DFT results

With PBE, we obtain for hexagonal Pd₂Cu₅ in P6/mmm, No. 191 a density of 9.60 g/cm³, an energy above competing phases of 78 meV/atom, a cohesive energy of 3.60 eV/atom and a states at Fermi level of 0.38 per eV per atom.
Calculations on BaMgPt in P4/nmm with r2SCAN+rVV10 yield a net magnetic moment of 0.00 μB per atom.
Calculations on Be-doped (10^16.7 cm⁻³) GaAs alloyed with 20% GaP and grown at 1000 °C with an anion share of 0.4 with our DFT code (r2SCAN) yield a log10 of the holes per cm³ of 16.69, an acceptor level of 0.0240 eV, a log10 of the compensating charge per cm³ of 12.41 and a supersaturation of -1.53 eV.
With r2SCAN, we obtain for tetragonal ThOsSi in P4/nmm, No. 129 a largest atomic moment of 0.06 μB, a magnetisation of 0.04 T, a size of the spin polarisation at Fermi level of 77 % and a lead of parallel spins over the best other order of 19 meV per magnetic atom.
Calculations on knock-on displacement of In in InAs at a strain of −2.5% with VASP (LDA) yield a displacement threshold of 9.35 eV, a barrier against return of 0.579 eV and a pair's relaxation volume of -19.6 Å³.
With an optimally tuned hybrid with spin-orbit coupling, we obtain for monoclinic NaLaS₂ (sodium lanthanum disulfide) in P2/m, No. 10 a theoretical band gap of 3.51 eV.
Calculations on a (112)-oriented tetragonal LaCu₂Ge₂ surface in I4/mmm, No. 139 with r2SCAN+rVV10 yield a work function of 4.08 eV.
With r2SCAN, we obtain for hexagonal ordered Ta₀.₈Nb₀.₂C in P6₃/mmc, No. 194 a volume of 11.1 Å³ per atom.
With r2SCAN, we obtain for triclinic Cs₃Rb₄GdO₅ in P1, No. 1 a theoretical least direct gap of 2.17 eV.
Calculations on Ti6VS8 in P2/m with a learned potential, on a structure that the potential relaxed and DFT didn't yield a volume by a learned potential, on a structure that it relaxed and DFT didn't of 15.55 Å³ per atom, a formation energy by a learned potential, on a structure that it relaxed and DFT didn't of -1.494 eV per atom and an energy above rivals by a learned potential, on a structure that it relaxed and DFT didn't of 45 meV per atom.
Calculations on tetragonal ScZrNi₂Pb₂ in P-4m2, No. 115 with r2SCAN yield a net magnetic moment of 0.00 μB per atom.
Calculations on a (110)-oriented half-Heusler YNiBi surface in F-43m, No. 216 (no spin) with r2SCAN+rVV10 yield a surface energy of 1.41 J/m².
Calculations on the (102) surface of L10 PtZn in P4/mmm with PBE yield a work function of 4.62 eV.
Calculations on hexagonal CuMo₂N₃ in P-6m2, No. 187 with r2SCAN+rVV10 yield a formation energy of -0.47 eV per atom.
With r2SCAN+rVV10, we obtain for a (110)-oriented cubic Hf₂RePd surface in Fm-3m, No. 225 a surface energy of 2.40 J/m².
With our DFT code (PBE), we obtain for the cation-first InP/Ga₃InAs₄ interface with Ga₃InAs₄ under +2.5% strain (remark: positive if it keeps its carrier in the second material) a valence band offset of 0.408 eV and a conduction band offset of 0.414 eV.
Calculations on cubic La₂PtAu in Fm-3m, No. 225 with r2SCAN+rVV10 yield a density of 11.07 g/cm³, an energy above competing phases of 101 meV/atom, a cohesive energy of 5.55 eV/atom and a states at Fermi level of 0.87 per eV per atom.
With HSE06, we obtain for rhombohedral UWO₆ in R-3, No. 148 a theoretical band gap of 3.10 eV.
Calculations on rhombohedral SrLaBrF₄ in R3m, No. 160 with PBEsol ΔSCF yield a Stokes shift of Ce³⁺ of 0.44 eV and a depth of Ce³⁺'s 5d level below the conduction band of 1.09 eV.
Calculations on Cu3TaTe4 in P-43m with r2SCAN with spin-orbit coupling yield a split-off energy of the valence edge in r2SCAN of 0.261 eV, a spin splitting at the valence edge in r2SCAN of 1 meV, a spin splitting at the conduction edge in r2SCAN of 49 meV, a Rashba coefficient of the conduction edge in r2SCAN of 0.50 eV Å and a share of the conduction edge's spins on one axis in r2SCAN of 50 %.
Calculations on monoclinic BaCa₂(O₂)₃ in C2/c, No. 15 with r2SCAN+rVV10 yield a net magnetic moment of 0.00 μB per atom.
Calculations on orthorhombic K₂MoO₄ (potassium molybdate(VI)) in Pnma, No. 62 with r2SCAN yield a density of 3.01 g/cm³ and a cohesive energy of 4.94 eV/atom. Measurements on K2MoO4 (monoclinic, C2/m) find a density of 3.105 g/cm³ (X-ray powder diffraction).
Calculations on SnS:Li (N_Li = 10^18.7 cm⁻³, T_growth = 300 °C, anion share = 0.9) with our DFT code (r2SCAN) (remark: an upper limit) yield a log10 of the compensating charge per cm³ of 12.
With r2SCAN+rVV10, we obtain for orthorhombic PbThTe₃ in Pnma, No. 62 a formation energy of -1.02 eV per atom.
Calculations on trigonal Ba₄Al₅ in P-3m1, No. 164 (compare: structure) with BEEF-vdW against the same structure yield an energy in BEEF-vdW above the lower structure in its try's report of 26 meV per atom.
Calculations on trigonal Mg₂HfNb₆O₁₁ in P-3m1, No. 164 with r2SCAN yield a net magnetic moment of 0.00 μB per atom.
Calculations on Hf2Se in P63/mmc with r2SCAN+rVV10 yield a net magnetic moment of 0.00 μB per atom.
With r2SCAN+rVV10, we obtain for rhombohedral CaI₂ (calcium diiodide) in R-3m, No. 166 a volume of 40.4 Å³ per atom.
With r2SCAN+rVV10, we obtain for KIrPtSb2 in I-4m2 a net magnetic moment of 0.00 μB per atom.
Calculations on the Hᵢ defect in tetragonal Dy₂Tm₃Pd₂Tl in I-42m, No. 121 with r2SCAN (remark: 4f moments left out) yield a binding energy of one added H atom of 1.24 eV, a volume that one added H atom takes up of 0.0 Å³ and a change of the cell's net moment with one H atom added of -1.17 μB.
With r2SCAN, we obtain for ThUSi in P4/nmm a formation energy of -0.41 eV per atom.
Calculations on monoclinic AcB₃O₆ in C2/c, No. 15 with r2SCAN yield a hole self-trapping energy of 0.58 eV and a depth of the self-trapped hole's level of 1.86 eV.